Computed values

Bi₂La₄AsN₂ in C2/m by r2SCAN+rVV10 → states at the Fermi level 0.31 per eV per atom